First-principles data

Task: estimate the DFT (r2SCAN) result for KLu2SbTe2 [P-3m1].
Answer: formation enthalpy -1.4 eV atom⁻¹

Q: What does DFT-PBE give for calcite-type FeBO3 [R-3c]?
A: The formation enthalpy is -1.8 eV atom⁻¹.

Q: What does r2SCAN+rVV10 give for SnBiAsTe [R3m]?
A: The formation enthalpy is -0.2 eV atom⁻¹.

Q: What does r2SCAN+U give for ZnFeSiO4 [Imma]?
A: The formation enthalpy is -2.2 eV atom⁻¹.

Q: What does r2SCAN+rVV10 give for Ge2SiO6 [C2/m]?
A: The formation enthalpy is -2.2 eV atom⁻¹.

Q: What does r2SCAN+U+rVV10 give for FrRaCrF5 [Pmmm]?
A: The formation enthalpy is -3.2 eV atom⁻¹.

Q: What does DFT (r2SCAN) give for La3Ru2N6 [I4/mmm]?
A: The formation enthalpy is -0.9 eV atom⁻¹.

Task: estimate the DFT-PBE result for Eu2NBr2 [P-3m1].
Answer: formation enthalpy -1.5 eV atom⁻¹